Calculated properties

At the optB88-vdW//r²SCAN+rVV10 level, the reaction O-H* + HfCl4 → O-HfCl3* + HCl at a full inhibitor layer of trimethoxy(propyl)silane (bound by Si(nPr)(OMe)3 + H* → SiC5H13O2* + CH4O; 2.0 per nm²) on amorphous TiO2 with 4.1×10¹⁴ OH/cm² (1.46 nm² cell) (remark: not checked against measurements; one patch of a glass that a learned potential made) shows a ΔE, separated reactants → separated products of -1.04 eV.
At the PBE0-D3(BJ)/SMD//B3LYP-D4 with 12 explicit outer waters level, the aqueous equilibrium [Ce(NH3)(H2O)8]⁴⁺ ⇌ [Ce(NH3)(OH)(H2O)7]³⁺ + H⁺ (remark: the same calculation in ωB97M-V/SMD missed its lab check; the method's mean absolute error on like measurements is 2.2 log units) shows a pKa (25 °C) of -4.1.
According to detailed balance with unit sticking on r²SCAN+rVV10//rev-vdW-DF2, AlF adsorbed on the Al/Ir-terminated IrAl(110) surface (remark: the same calculation in rev-vdW-DF2 missed its lab check on binding energies) has a log10 of the rate constant for desorption in s⁻¹ at 200 °C of -23.6, a log10 of the rate constant for desorption in s⁻¹ at 300 °C of -16.7 and a log10 of the rate constant for desorption in s⁻¹ at 400 °C of -11.9.
According to BEEF-vdW on rescaled rev-vdW-DF2 geometries, outward diffusion of B at the Ru/Si-terminated CsCl-type RuSi(110) surface (1.4 B atoms/nm², from its most stable site 2.15 to 4.3 Å deep to that up to 2.15 Å deep) (remark: not checked against measurements) has a zero-point-exclusive overall barrier height of 2.24 eV.
According to rev-vdW-DF2, the reaction RuO(EtCp)* → Ru(EtCp)* + O* on Ru(10-15) (remark: this method missed its lab check) has an activation barrier relative to the adsorbed reactant of 0.49 eV.
At the r²SCAN ΔSCF on r²SCAN+rVV10 geometries level, an N atom (in C12H33HfN4; bonded to 2 C and Hf; one of 2 alike) of reacted Hf(NEtMe)4 (turned into C12H33HfN4 (with H from the slab, on O and Zr)) on hydroxylated (-111) surface of monoclinic ZrO2 with 4.5 bridging OH groups per nm² (coverage 0.75 per nm²) (remark: not checked against measurements; other products may be lower) shows a N 1s CLS (reference: N bound to 2 C and 1 Hf in gas-phase TEMAHf) of -0.49 eV, a nitrogen 1s chemical shift (initial-state part only) vs. N bonded to 2 C and Hf in gas-phase tetrakis(ethylmethylamino)hafnium of 0.42 eV and a screening part of the N 1s CLS (ref. N bonded to 2 C and Hf in TEMAH gas) of -0.91 eV.
At the ωB97M-V//ωB97X-D3(BJ) level, gaseous IrCl2Br⁻ (anion of: bromodichloroiridium) (remark: a ground state's spin is unsure) shows a ground-state multiplicity of 2.
According to r2SCAN, a Ga atom (bonded to 5 O; 2.66 Å from the defect) at interstitial H (charge +1; as a hydroxyl; nearest metals Zn at 2.4 Å, In at 2.4 Å, Zn at 2.6 Å, Ga at 2.7 Å and Zn at 2.9 Å) in amorphous 2:2:1 indium-gallium-zinc oxide (remark: such values missed their lab check; a learned potential made the glass) has a C_Q(⁷¹Ga) of 17.5 MHz and a quadrupole asymmetry parameter η of 0.89.